Calculations on Cd2Ga2O5 in #160 with DFT-PBEsol yield an enthalpy of formation of -1.43 eV atom⁻¹.
Calculations on Sn3Ge3Cl16 in #1 (uniaxial [100] strain of +4.5%, laterally clamped) with r2SCAN+rVV10 yield an average nearest-neighbor distance ⟨dNN⟩ of 2.361 Å, a shortest Ge–neighbor distance in the first coordination shell of 2.180 Å and a largest Ge–ligand distance in the first coordination shell of 2.517 Å.
Calculations on KPbGeO3F in #187 with hybrid DFT (HSE06) yield a computed band gap of 3.94 eV.
With DFT (r2SCAN), we obtain for Y2PdMn3Sn4 in P-4m2 (on the lattice of Y2PdMn3Ga4) an elastic constant C44 of 24.24 GPa and a maximum spin magnetic moment on a single atom of 3.906 μB.
With TM, we obtain for CuBiS in P1 (remark: doubtful: it includes the strain energy of another functional's geometry) an enthalpy of formation of -0.09 eV atom⁻¹.
Calculations on C3H3IO2 in #64 (pressurized to 2 GPa) with vdW-DF-cx yield a computed band gap of 2.28 eV.
With DFT-PBEsol, we obtain for CoGaAl in #131 (uniaxially strained by +3% along [001]) a volume of 14.7 Å3/atom.
With r2SCAN+D3(BJ), we obtain for C2HCl5 in #62 (uniaxially strained by +0.8% along [001]) a volume of 21.3 Å3/atom.